Simulation summary

Fe$_{2}$NiPd (P4/nmm); HSE06 hybrid DFT; calculated E$_{gap}$: 0.00 eV